DFT results

Calculations on Ba2Pt2Ga3Pb (space group P1) with DFT-PBEsol yield a volume of 24 Å³/atom.